First-principles data

gas-phase reaction [FeCl3]2 → 2 FeCl3
functional: a collision-limit estimate on PBE0-D3(BJ)
remark: not checked against measurements; a ground state's spin is unsure
log10 of an upper bound on the high-pressure rate constant in s⁻¹ (200 °C): 3.6
log10 of an upper bound on the high-pressure rate constant in s⁻¹ (300 °C): 6.4
log10 of an upper bound on the high-pressure rate constant in s⁻¹ (400 °C): 8.4

gas-phase reaction TiCpCl3 → TiCpCl2 + Cl
functional: a collision-limit estimate on ωB97M-V//PBE0-D3(BJ)
remark: not checked against measurements
log10 of an upper bound on the high-pressure rate constant in s⁻¹ (200 °C): -18.1
log10 of an upper bound on the high-pressure rate constant in s⁻¹ (300 °C): -11.8
log10 of an upper bound on the high-pressure rate constant in s⁻¹ (400 °C): -7.4

gas-phase reaction Cu(acac)(N2) → Cu(acac) + N2, acac: acetylacetonato
functional: a collision-limit estimate on ωB97M(2)//PBE0-D3(BJ)
remark: not checked against measurements
log10 of an upper bound on the high-pressure rate constant in s⁻¹ (200 °C): 7.4
log10 of an upper bound on the high-pressure rate constant in s⁻¹ (300 °C): 9.0
log10 of an upper bound on the high-pressure rate constant in s⁻¹ (400 °C): 10.2

gas-phase reaction LaCp2(vinyl) → LaCp2 + vinyl
functional: a collision-limit estimate on ωB97M-V//PBE0-D3(BJ)
remark: not checked against measurements
log10 of an upper bound on the high-pressure rate constant in s⁻¹ (200 °C): -19.3
log10 of an upper bound on the high-pressure rate constant in s⁻¹ (300 °C): -12.7
log10 of an upper bound on the high-pressure rate constant in s⁻¹ (400 °C): -8.1

gas-phase reaction GaMe2(OCH2CF3) → GaMe2 + OCH2CF3
functional: a collision-limit estimate on r2SCAN-D4//PBE0-D3(BJ)
remark: not checked against measurements
log10 of an upper bound on the high-pressure rate constant in s⁻¹ (200 °C): -24.4
log10 of an upper bound on the high-pressure rate constant in s⁻¹ (300 °C): -16.6
log10 of an upper bound on the high-pressure rate constant in s⁻¹ (400 °C): -11.2

gas-phase reaction SiMe3I → SiMe2I + Me
functional: a collision-limit estimate on CCSD(T)//PBE0-D3(BJ)
remark: not checked against measurements
log10 of an upper bound on the high-pressure rate constant in s⁻¹ (200 °C): -22.7
log10 of an upper bound on the high-pressure rate constant in s⁻¹ (300 °C): -15.4
log10 of an upper bound on the high-pressure rate constant in s⁻¹ (400 °C): -10.3

gas-phase reaction La(SH)3 → La(SH)2 + SH
functional: a collision-limit estimate on CCSD(T)//PBE0-D3(BJ)
remark: not checked against measurements
log10 of an upper bound on the high-pressure rate constant in s⁻¹ (200 °C): -24.4
log10 of an upper bound on the high-pressure rate constant in s⁻¹ (300 °C): -16.9
log10 of an upper bound on the high-pressure rate constant in s⁻¹ (400 °C): -11.7

gas-phase reaction CoCp(vtms)(CO) → CoCp(CO) + SiMe3(vinyl), vtms: vinyltrimethylsilane
functional: a collision-limit estimate on ωB97M(2)//PBE0-D3(BJ)
remark: not checked against measurements; far from the other functionals
log10 of an upper bound on the high-pressure rate constant in s⁻¹ (200 °C): -8.3
log10 of an upper bound on the high-pressure rate constant in s⁻¹ (300 °C): -3.2
log10 of an upper bound on the high-pressure rate constant in s⁻¹ (400 °C): 0.4

gas-phase reaction Mn(OAc)2 → Mn(OAc) + OAc
functional: a collision-limit estimate on ωB97M(2)//PBE0-D3(BJ)
remark: not checked against measurements; the functionals disagree widely
log10 of an upper bound on the high-pressure rate constant in s⁻¹ (200 °C): -31.6
log10 of an upper bound on the high-pressure rate constant in s⁻¹ (300 °C): -22.6
log10 of an upper bound on the high-pressure rate constant in s⁻¹ (400 °C): -16.3

gas-phase reaction CrO3 → CrO2 + O
functional: a collision-limit estimate on ωB97M-V//PBE0-D3(BJ)
remark: not checked against measurements; unsure, as CCSD(T) disagrees
log10 of an upper bound on the high-pressure rate constant in s⁻¹ (200 °C): -23.7
log10 of an upper bound on the high-pressure rate constant in s⁻¹ (300 °C): -16.4
log10 of an upper bound on the high-pressure rate constant in s⁻¹ (400 °C): -11.3

gas-phase reaction AlCl2(NHEt) → AlCl2 + NHEt
functional: a collision-limit estimate on r2SCAN-D4//PBE0-D3(BJ)
remark: not checked against measurements
log10 of an upper bound on the high-pressure rate constant in s⁻¹ (200 °C): -23.8
log10 of an upper bound on the high-pressure rate constant in s⁻¹ (300 °C): -16.3
log10 of an upper bound on the high-pressure rate constant in s⁻¹ (400 °C): -11.0

gas-phase reaction WMe6 → WMe5 + Me
functional: a collision-limit estimate on PBE0-D3(BJ)
remark: not checked against measurements
log10 of an upper bound on the high-pressure rate constant in s⁻¹ (200 °C): 3.7
log10 of an upper bound on the high-pressure rate constant in s⁻¹ (300 °C): 6.5
log10 of an upper bound on the high-pressure rate constant in s⁻¹ (400 °C): 8.4